tetragonal GeO2 in P42/mnm, tetragonal, shear displacement by [10-1] across the (101) plane, glide plane in the 0.74 Å interlayer gap by HSE06 on r2SCAN geometries (remark: not checked against measurements) → unstable stacking-fault energy, also relaxed sideways 3013 mJ/m²
Si(111) with a monolayer of F (one on each outermost Si atom), etch step (*Si)3SiF + MeOH(g) → (*Si)3Si(OCH3) + HF(g) (MeOH replacing F), in-plane cell area of 1.15 nm² by transition-state theory on rev-vdW-DF2//r2SCAN+rVV10 (remark: r2SCAN+rVV10 missed its lab check on barriers) → log10(r/s⁻¹) for barrier crossing per vacant site from the gas at 1 Torr and 25 °C -6.2, log10(r/s⁻¹) for barrier crossing per vacant site from the gas at 1 Torr and 250 °C -3.1, log10(r/s⁻¹) for barrier crossing per vacant site from the gas at 1 Torr and 600 °C -1.3, log10 of the rate constant in s⁻¹ for reaction from the adsorbed state at 25 °C 0.9, log10 of the rate constant in s⁻¹ for reaction from the adsorbed state at 250 °C 5.8, log10 of the rate constant in s⁻¹ for reaction from the adsorbed state at 600 °C 8.4
As substituting for Se in free-standing monolayer 1T-PtSe2 by hybrid DFT (HSE06) (remark: such values missed their lab check) → (-/0) acceptor level above the valence band 0.97 eV, (-/0) acceptor level below the conduction band 1.01 eV, (0/-1) charge transition level relative to the vacuum level -5.16 eV
Si0.5Ge0.5(100)-(2×1), with one H on each dimer atom, etch step (*Ge)2(*SiH)GeH + HF(g) + H2O(g) → (*Ge)2(*SiH)GeF + H2(g) + H2O(g) (HF replacing H, with H2O as the proton's relay), cell area 1.22 nm² by HSE06-D3(BJ)//r2SCAN+rVV10 (remark: not checked against measurements; one random arrangement of the alloy) → co-adsorption energy of both molecules before reaction (negative if bound) -0.68 eV, energy of reaction between the separated reactants and the separated products -0.21 eV, energy of the adsorbed product state with respect to the separated reactants -0.68 eV, energy change on desorption of both gaseous products 0.47 eV
the reaction SiH2Cl2* → SiH2Cl* + Cl* on Co/Si-terminated CoSi(100) precovered with 8.5 Cl per nm², 1.17 nm² cell by RPBE//rev-vdW-DF2 (remark: the layer rearranges into a higher form than its reference, and a lower one may exist) → ETS relative to the gas-phase reactant 4.41 eV
F-43m SiGe with [Tl_Si] = 1.5×10²¹ cm⁻³ (6.25% of Si sites), non-SOC calculation, ordered alloy host at its undoped r2SCAN lattice constants, periodic neutral impurity array by LAK on r2SCAN geometries (remark: not checked against measurements) → free holes per dopant 1
free-standing α-Ga2O3(0001) thin film (corundum, R-3c, 6 cation layers), hkl in the 5.0 × 5.0 × 13.4 Å cell setting, 1 HF/22 Å² adsorbed on each face by r2SCAN on r2SCAN+rVV10 geometries (remark: not checked against measurements) → specific surface energy (mean of both faces, relative to the crystal and free HF at 0 K) 0.14 J/m², energy relative to the bulk β (C2/m) phase and free HF at 0 K 59.5 meV per cation, energy of the crystal that it was cut from relative to the bulk β (C2/m) phase 28.6 meV per cation, ΔE_ads per HF vs. the bare slab (exothermic if negative) -1.513 eV
N transport along the Σ7 symmetric tilt grain boundary of fcc Rh (boundary plane (321), tilt axis [-111]) by RPBE (remark: the same calculation in r2SCAN missed its lab check) → ΔE for moving the solute from its most stable bulk Rh site to the segregation site (negative = downhill) -0.85 eV
amorphous HfO2 with 6.7 OH per nm², N atom (bonded to 2 C and Sn, and to Hf of the surface) of intact adsorbed Sn(NMe2)4, coverage 0.84 per nm² by r2SCAN on r2SCAN+rVV10 geometries (remark: one small patch, and a learned potential made the glass; at best metastable, as a reacted form is lower; a bond of the surface opens) → net Bader charge of the nitrogen atom in the ground state -1.25 e, QTAIM charge of N in the presence of the core hole, including the hole's charge -1.19 e, increase in the adsorbate's Bader electron population with the core hole (an overestimate of the charge transfer) 0.17
second transition state in the aqueous cleavage of the Si-C bond of Si(OH)3-C(SiH3)3 (a cluster model of SiC or SiCO) by acid hydrolysis with H3O⁺, 3 further explicit waters, etchant at 1 mol/L, associative path; at this point: Si-C breaks and 3 H transfers by ωB97M-V/SMD//B3LYP-D4 → Wiberg bond index of the Si–C bond to the leaving group 0.14, IAO atomic charge at the Si centre 1.92 e, IAO charge on the leaving C -1.53 e
a-InGaZnO4 obtained at a quenching rate of 270 K ps⁻¹, In atom (bonded to 5 O; 3.80 Å from the defect) at an O vacancy holding one H (charge -1; as H on metal; the missing O was bonded to 1 In, 1 Ga and 2 Zn; nearest metals Ga at 1.9 Å, In at 2.2 Å, Zn at 2.2 Å, Zn at 2.7 Å and Zn at 3.6 Å) by DFT (r2SCAN) (remark: such values missed their lab check, which had only other elements; a learned potential made the glass; it may ionize in a larger cell; metals trap two of the electrons, and in HSE06 such forms are almost never as stable as charge +1) → QCC C_Q for In-115 165 MHz, quadrupolar asymmetry 0.16
clean RuAl(110) surface, B atom (in B2H4; bonded to 2 H and B, and to 2 Ru of the surface) of reacted B2H6 (split into B2H4 (on Ru) and 2 × H (on Ru)), areal coverage of 1.00 per square nanometer by r2SCAN ΔSCF on r2SCAN+rVV10 geometries (remark: not checked against measurements; other products may be lower) → B 1s core-level shift (CLS) referenced to B with 4 H and one B as neighbors in the free B2H6 molecule, with the surface's pre-adsorption work function added -2.71 eV, B 1s core-level shift in the initial-state approximation (referenced to B bonded to 4 H and B in gas-phase B2H6, with the pre-adsorption work function added) 1.33 eV, final-state part of ΔBE(B 1s) vs. B bonded to 4 H and B in B2H6(g) (work function Φ of the adsorbate-free surface added) -4.04 eV
W + Pb system (two neutral atoms in free space), energies in the center-of-mass system, collision at zero impact parameter, lowest state found by scalar-relativistic r2SCAN (remark: not checked against measurements; lacks spin-orbit coupling, which matters here) → r_min(E = 1 eV) 2.129 angstrom, r_min(E = 3 eV) 2.016 angstrom, r_min(E = 10 eV) 1.820 angstrom, r_min(E = 30 eV) 1.584 angstrom, r_min(E = 100 eV) 1.294 angstrom
a Si dangling bond (backed by two C and one N) near the interface of nitrided SiO2 on 4H-SiC(11-20), 0.6 Å into the 4H-SiC from interface 1, total charge 0, reaction: Si-H + H2O → Si-OH + H2 by DFT (r2SCAN) (remark: one path at one site in one model; not checked against measurements) → initial-state energy relative to the isolated neutral passivated site and gas-phase H2O 0.33 eV, energy of the transition state with respect to a lone neutral passivated site and a free H2O molecule 1.40 eV, ΔE of the final state (reference: passivated site alone at q = 0 and free H2O) -0.10 eV
the gas-phase dissociative electron attachment e⁻ + Ir(thd) → Ir + thd⁻, thd: 2,2,6,6-tetramethyl-3,5-heptanedionato by ωB97M-V//ωB97X-D3(BJ) (remark: not checked against measurements; includes a large, rough spin-orbit shift) → Eth (thermochemical, 0 K) 0.39 eV
cleavage of the SiH2Si–H bond in gas-phase Si2H3, parent molecule: disilenyl radical by PBE0-D3(BJ)//ωB97X-D3(BJ) (remark: not checked against measurements) → 0 K bond dissociation energy 2.83 eV